First-principles data

Formula; Space group; System; Theory; Remark; Result
lone Co adatom on the Sb-alloyed Cu(111) surface, with Sb in 25% of top-layer sites; -; -; r2SCAN+rVV10; "not checked against measurements; the added element's arrangement is assumed"; ΔE_hop, easy direction 0.319 eV
AlN:S (P63mc, [S] = 1.3×10²¹ cm⁻³, 2.78% of N sites); -; periodic array of neutral dopants, at the undoped r2SCAN lattice, site symmetry m, no spin-orbit coupling; HSE06 on r2SCAN geometries; not checked against measurements; "total spin moment per impurity 1 Bohr magnetons; magnetisation projected onto the S atom 0.00 Bohr magnetons; magnetic moment on the atoms neighboring S 0.11 Bohr magnetons"
non-crystalline Hf2Si2O5N2; -; reaction Si-N + HCl → Si-Cl + H-N of one molecule with one Si-N bond, at one 1.75 Å bond picked for a low transition state, with the attacked Si bonded to 2 O and 2 N, and the leaving N to 3 Si at angles of 110° and 120° to the bond, before the molecule comes; r2SCAN+rVV10; a learned potential made the glass; "Bader charge on the attacked Si atom 3.15 e; q_Bader(leaving N) -2.30 e"
β-Si3N4(0001) (OH: 6.0 nm⁻², NH: 6.0 nm⁻²); -; band of the Si-O stretch of OH bonded to Si (one mode per cell) at the reacting site after the step O-H* + SiMe3(NMe2) → O-SiMe3* + HNMe2, 1.5 nm² cell; GGA-PBEsol; "not checked against measurements; the product may have lower forms"; infrared intensity I⊥ (per cell, field perpendicular to the surface plane) 29 km/mol
amorphous multicomponent oxide with In, Ga and Zn cations in a mole ratio of 3:1:2; -; O atom (neighbours Ga at 1.87 Å (which has 4 O), Zn at 1.99 Å (4 O), Zn at 2.14 Å (4 O), Ga at 2.14 Å (5 O)), defect-free, quenched sample 5, 1 eV broadening, energy scale calibrated to ZnO's measured peak; r2SCAN with a full core hole; "such values missed their lab check; a learned potential made the glass"; "oxygen K-edge XAS onset (0.25 Mb cross-section threshold) 532.61 eV; centre of gravity of the oxygen K-edge X-ray absorption spectrum over 528–548 eV 538.30 eV; E_peak (O K-edge XAS, peak 1 of 4) 534.8 eV; energy of the 2nd of 4 maxima in the oxygen K-edge X-ray absorption spectrum 537.4 eV; oxygen K-edge NEXAFS peak position (3rd peak out of 4) 542.3 eV; X-ray absorption peak energy Ep (O K edge, 4th of 4 peaks) 546.2 eV"
α-quartz SiO2; P3221; Ir on Si's site, charge -1, spin 1, about C2 symmetry, nucleus: Ir with 4 O at 1.94 to 1.95 Å, part of the defect and with the most spin; DD-PBE0 on HSE06 geometries; "transition-metal guests' couplings missed their lab check; the orbital term is left out, and may be large; the isotropic part lacks core polarization"; anisotropic ¹⁹³Ir hyperfine constant b (A∥ = a + 2b) 7.52 MHz
Ge(111), with one H on each top Ge atom; -; "etch step (*Ge)GeF3 + HF(g) + HF(g) → *GeH + GeF4(g) + HF(g) (HF breaking the last Ge-Ge back bond, with a second HF as the proton's relay; once the site has reacted with 2 HF), 1.25 nm² cell"; HSE06-D3(BJ)//r2SCAN+rVV10; "r2SCAN+rVV10 missed its lab check on barriers; may include the relief of strain in an etched pit; other bonds change too"; reverse barrier from an intermediate 0.93 eV
gaseous Hf(MeCp)2(OMe); -; name: methoxobis(methylcyclopentadienyl)hafnium; binary-encounter-Bethe (BEB) theory on G0W0 levels//ωB97X-D3(BJ); not checked against measurements; "electron-impact total ionization cross section (TICS) at 8 eV 0.911 Å²; electron-impact total ionization cross section (TICS) at 10 eV 2.50 Å²; electron-impact total ionization cross section (TICS) at 12 eV 4.74 Å²; electron-impact total ionization cross section (TICS) at 15 eV 9.22 Å²; electron-impact total ionization cross section (TICS) at 20 eV 18.0 Å²; electron-impact total ionization cross section (TICS) at 30 eV 30.3 Å²"
amorphous Al2O3 on amorphous InGaZnO4; -; "Al atom (bonded to 3 O at 1.68 to 1.74 Å and 1 S at 2.21 Å; bonded to the added S; 2.2 Å into the amorphous Al2O3 from the interface) at an O vacancy with added S (charge 0; 0.3 Å into the amorphous Al2O3 from the interface) in a stack"; HSE; "one small model of the interface; includes a wider rearrangement of the stack"; Al IAO charge (ground state) 1.25 e
monoclinic ZrO2; P21/c, #14; C–Ti complex (C_{O}–Ti_{Zr}), charge +1, spin 1/2, on the O site with 3 Zr at a mean 2.09 Å, about C1 symmetry, nucleus: Zr with 7 O at 2.03 to 2.38 Å, 3.16 Å from the atom with the most spin; PBEsol on HSE06 geometries; "hardly checked against measurements for such a metal; this charge is never the stable one; the isotropic part is numerically unsure by about 3 MHz; the isotropic part lacks core polarization"; ⁹¹Zr isotropic hyperfine coupling constant -10.6 MHz
cubic PtAl2; Fm-3m, #225; Si diffusion via vacancies, on Al's site, paired with a vacancy of Al; r²SCAN; not checked against measurements; solute–vacancy binding enthalpy at 0 K (positive when the pair is bound) 0.14 eV
bulk CaO; Fm-3m; etch reaction CaO(s) + 2 HCOOH(g) → Ca(HCOO)2(g) + H2O(g); r2SCAN+rVV10; -; net reaction energy per atom removed 0.59 eV
monoclinic HfO2; P21/c; Ca on Hf's site next to S on O's site, charge -1, spin 1/2, on the O site with 3 Hf at a mean 2.08 Å, about C1 symmetry, nucleus: O with 3 Hf at 2.09 to 2.20 Å and 1 Ca at 2.35 Å, 2.94 Å from the atom with the most spin; HSE; this charge is never the stable one; "isotropic ¹⁷O HFCC -13.6 MHz; A_dip(¹⁷O) (A∥ = A_iso + 2A_dip) -5.47 MHz; ¹⁷O CQ 0.65 MHz; quadrupole asymmetry parameter 0.31; net unpaired spin inside the atomic Voronoi polyhedron 0.037 electrons; atomic s spin population ρs (PAW sphere) 0.002 electrons"
gaseous ZnCl(Me-amd); -; name: chloro(N,N'-dimethylacetamidinato)zinc; G0W0@ωB97X-D3(BJ)//ωB97X-D3(BJ); -; binding energy of occupied level 1, counted from the highest, with levels of like energy grouped 8.3 eV
tungstenite (WS2); P63/mmc, #194; K replacing W; HSE; "not converged with the cell's size; a lower state may be missing; unreliable, as a larger cell changes the relaxation energy greatly"; "Franck-Condon shift dFC for capture of an electron by a center of charge -1 0.13 eV; ⟨ħω⟩ (e⁻ capture, initial q = -1) 22 meV"
SiH3Cl* → SiH2Cl* + H* on the Si-terminated tetragonal WSi2(112) surface with 4.8 CH3/nm² preadsorbed; -; 1.24 nm² cell; r2SCAN+rVV10//rev-vdW-DF2; "the same calculation in rev-vdW-DF2 missed its lab check on clean surfaces' barriers; the surface itself rearranges; the layer rearranges into a higher form than its reference, and a lower one may exist"; "activation energy (Ea) relative to the adsorbed reactant state 1.43 eV; reverse barrier height, Eb,rev, from products at infinite separation on the surface 1.77 eV; apparent activation barrier, referenced to the gas-phase reactant 1.18 eV"
Mn-doped 3C-SiC (F-43m) with 3.12% of the C sites substituted (1.5×10²¹ cm⁻³); -; periodic array of neutral dopants, at the undoped r2SCAN lattice, site symmetry m, no spin-orbit coupling; HSE06 on r2SCAN geometries; "not checked against measurements; another form is close in energy, and other methods may prefer it"; "calculated average energy of the lowest majority-spin dopant band in the gap above the VB edge 0.40 eV; calculated minimum energy of the lowest spin-majority impurity band in the band gap, measured from the valence band maximum 0.26 eV; calculated top of the lowest impurity band in the majority-spin channel in the band gap, measured from the valence band maximum 0.54 eV; filling fraction of the lowest in-gap impurity band in the majority spin channel 100 %; share on Mn of the lowest majority-spin impurity band in the gap 62 %; share of the lowest majority-spin impurity band in the gap residing on Mn's neighboring atoms 6 %"
missing oxygen atom near the interface of o-HfO2(100) on a-SiO2; -; 0.3 Å into the orthorhombic HfO2 from interface 1, total charge +2, reaction: H in the O vacancy + H on a nearby anion → the vacancy + H2; r²SCAN; "one path at one site in one model; an end point may not be fully relaxed; the climb out of an intermediate well exceeds this barrier; more than one step, with one saddle converged; not checked against measurements"; activation energy of the forward reaction 0.24 eV
alpha-Al2O3; R-3c, #167; C–C complex (C_{Al}–C_{O}), charge 0, C1 symmetry, local vibrational mode: the 3rd highest of 3; PBEsol at r2SCAN's lattice; its lab check passed, but had no case like this; ω_harm 958 cm-1
amorphous multicomponent oxide with In, Ga and Zn cations in a mole ratio of 1:3:6; -; "H atom (neighbours Ga at 1.69 Å (which has 3 O), Ga at 1.70 Å (3 O); nearest O at 2.70 and 2.78 Å) at an O vacancy holding two H (charge +2; as one H on metal and a hydroxyl; the missing O was bonded to 2 Ga and 1 Zn; nearest metals Ga at 1.8 Å, Ga at 1.9 Å, Zn at 2.6 Å, Zn at 3.2 Å and Ga at 3.4 Å)"; LAK on r2SCAN geometries; "such values missed their lab check, which had only other elements; a learned potential made the glass"; "nuclear quadrupole coupling constant C_Q of ²H 0.078 MHz; η (EFG) 0.34"
tetragonal Nb4N3; I4/mmm, #139; Cd replacing Nb, the lowest of the inequivalent sites, rich limits set by the pure elements or spontaneous vacancies, ignoring other compounds; optB86b-vdW on r2SCAN geometries; not checked against measurements; "solution energy of Cd under Nb-rich conditions, relative to bulk Cd 3.40 eV; solution energy of Cd under N-rich conditions, relative to bulk Cd 1.39 eV"
CuI(ads) → Cu(ads) + I(ads) on θ-phase CuAl2(001), Al termination, Al precoverage 15.7 nm⁻²; -; 1.46 nm² cell; rev-vdW-DF2; "this method missed its lab check on clean surfaces' barriers; the surface itself rearranges"; "apparent activation barrier, referenced to the gas-phase reactant -3.41 eV; transition-state energy relative to that on the clean surface, both referenced to the gas phase -0.53 eV"
Ge–Si bond oxidation reaction between GeH3-SiH3 (cluster representation of SiGe) and the aqueous H2O2/HCl system; -; 3 further explicit waters, etchant at 1 mol/L, its parts already together, one-step oxidation; r2SCAN-D4/SMD//B3LYP-D4; "this method missed its lab check; another saddle is lower in this method; ωB97M-V's barriers for Ge and SiGe are far above those from measured etch rates"; "overall free-energy barrier ΔG‡ (25 °C, largest climb from the reactants or any earlier minimum) 107.9 kJ/mol; log10(k_Eyring/s⁻¹) per bond at 25 °C with 1 mol/L pre-associated etchant -6.1"
CCCHCO on Ir(100); -; -; rev-vdW-DF2; -; "q_Bader(ads) -0.64 e; adsorption-induced work function shift Δφ for a surface area of 1.19 nm² per adsorbate -0.02 eV; highest adsorbate normal-mode frequency (harmonic approximation) 3032 cm-1"
interface between SiO2 and Si(001) in model 2; -; Si dangling bond (backed by three Si, a model of the Pb1 centre) near the interface, 1.1 Å into the Si from interface 2, total charge +1, reaction: Si-H → H in one of that atom's back bonds; HSE06 + transition-state theory with a kT/h prefactor; "one path at one site in one model; this method missed its lab check"; "decadic logarithm of the ZPVE-corrected rate constant of the reverse reaction in s⁻¹ at 125 °C 8.3; decadic logarithm of the ZPVE-corrected rate constant of the reverse reaction in s⁻¹ at 400 °C 10.4"
the reaction cyclo[C(CHCH2)CHCHCHCH]* + O* → cyclo[C(CHCH)CHCHCHCH]* + OH* on Rh(100); -; -; r2SCAN+rVV10//rev-vdW-DF2; the same calculation in rev-vdW-DF2 missed its lab check; activation barrier from reactants adsorbed at infinite separation 1.29 eV
amorphous multicomponent oxide with In, Ga and Zn cations in a mole ratio of 1:3:2; -; "Ga atom (bonded to 4 O; 3.68 Å from the defect) at interstitial H (charge +1; as a hydroxyl; nearest metals Ga at 2.4 Å, In at 2.6 Å, Ga at 2.7 Å, Zn at 2.9 Å and Ga at 3.2 Å)"; r²SCAN; "not checked against measurements; a learned potential made the glass; without the cell's charged background, about 0.2 eV higher per unit of positive charge; with the core hole its sign may differ"; "ΔEB(Ga 1s, initial state) with respect to the pristine-film Ga average 0.05 eV; defect-induced initial-state shift in the Ga 1s binding energy of the same atom 0.13 eV"
Si2N2O; -; Si primary knock-on atom (PKA), sinoite structure, axes c < b < a, bonded to 3 N and 1 O, 200-atom cell at 0 K, kicked about 3° off [001], 12° from pointing at a bonded neighbour, on a line that passes 0.2 Å from the Si atom 4.8 Å ahead, one trajectory after a recoil of 22.6 eV; PBEsol on r2SCAN geometries; not checked against measurements; stored energy of the relaxed damage 8.12 eV
the gas-phase protolysis Hf(OH)3I + H2O → Hf(OH)4 + HI; -; -; r2SCAN-D4//ωB97X-D3(BJ); "the same calculation in ωB97M-V missed its lab check on activation energies; the saddle lies below the separated products"; enthalpic barrier at 298 K from infinitely separated reactants along the singlet reaction path 7.2 kJ/mol
solid C10H24Cl2GeN6 (SMILES CN(C)C(=[N][Ge]([Cl])([Cl])[N]=C(N(C)C)N(C)C)N(C)C); -; molecular crystal, space group P21/c, 4 formula units per primitive cell; rev-vdW-DF2; "this method missed its lab check on differences between like compounds; melting and decomposition are ignored; this functional's sublimation energies depend on the pseudopotentials"; "log10(p_vap/Pa) at 25 °C -6.1; log10(p_vap/Pa) at 125 °C -0.1; log10(p_vap/Pa) at 175 °C 1.9; log10(p_vap/Pa) at 225 °C 3.5; T_sub(P_vap = 1 Torr) 455 K"
bare (001) surface of C54-TiSi2; -; "C atom (in C6O5W; bonded to W, and to 2 Si and 2 Ti of the surface) of reacted W(CO)6 (split into C6O5W (on Si and Ti) and O (on Si and Ti)), coverage 0.64 per nm²"; PBEsol ΔSCF on r2SCAN+rVV10 geometries; "its lab check passed, but had no case like this; the thin slab distorts; the surface is metastable, as it has a lower form; other products may be lower"; C 1s core-level binding energy relative to EF (calibrated against one experimental peak) 283.08 eV
[Ni(C3H4N2)2(OH)(H2O)3]+ in aqueous media; -; "octahedral, triplet, ligand bound by 2 ring N, protonated at ring N ×2; ligand, in any protonation state: imidazole"; B3LYP-D4/C-PCM with 12 explicit outer waters; -; "mean nickel–ring nitrogen bond length 2.067 Å; mean Ni–O(hydroxido) bond length 2.059 Å; average Ni–OH₂ bond length 2.179 Å; number of solute–H···OH₂ hydrogen bonds to the outer waters 8; no. of H-bonds accepted from outer H₂O 4"